{"compound": "a-InGaZnO (In:Ga:Zn = 1:4:1)", "system": "O atom (bonded to 1 In and 2 Ga; 2.84 Å from the defect) at interstitial H (charge -1; as a hydroxyl; nearest metals Ga at 2.4 Å, Ga at 2.7 Å, In at 2.8 Å, In at 3.0 Å and Ga at 3.1 Å)", "method": "HSE06 on r²SCAN geometries", "remark": "such values missed their lab check; a learned potential made the glass; metals trap two of the electrons, and in HSE06 such forms are almost never as stable as charge +1", "quadrupole coupling C_Q of ¹⁷O [MHz]": 4.28}
{"compound": "amorphous InGaO_x (In/Ga = 1/5)", "system": "O atom (bonded to 1 In and 2 Ga; 3.39 Å from the defect) at an O vacancy (charge +2; the missing O was bonded to 2 In and 2 Ga; nearest metals Ga at 1.7 Å, Ga at 2.2 Å, In at 2.5 Å, In at 2.9 Å and Ga at 3.1 Å)", "method": "LAK on r²SCAN geometries", "remark": "such values missed their lab check; a learned potential made the glass; includes a lasting rearrangement of the glass; the sign means little, as η is near 1", "quadrupole coupling C_Q of ¹⁷O [MHz]": 2.97}
{"compound": "amorphous In-Ga-Zn oxide (In:Ga:Zn = 10:1:1)", "system": "O atom (bonded to 3 In and 1 Zn; 3.07 Å from the defect) at an O vacancy holding one H (charge +1; as H on metal; the missing O was bonded to 1 In, 1 Ga and 1 Zn; nearest metals Ga at 1.8 Å, Zn at 2.0 Å, In at 2.2 Å, In at 3.3 Å and In at 3.7 Å)", "method": "LAK on r²SCAN geometries", "remark": "such values missed their lab check; a learned potential made the glass; the structure isn't a minimum in HSE06; the sign means little, as η is near 1", "quadrupole coupling C_Q of ¹⁷O [MHz]": -1.43}
{"compound": "amorphous GaZnO_x (Ga/Zn = 1/1)", "system": "O atom (bonded to 2 Ga and 1 Zn; 3.65 Å from the defect) at interstitial H (charge -1; as H on metal; nearest metals Ga at 1.5 Å, Zn at 2.1 Å, Ga at 2.7 Å, Zn at 2.9 Å and Ga at 3.1 Å)", "method": "HSE06 on r²SCAN geometries", "remark": "such values missed their lab check; a learned potential made the glass; usually not the lowest form at this charge", "quadrupole coupling C_Q of ¹⁷O [MHz]": 5.48}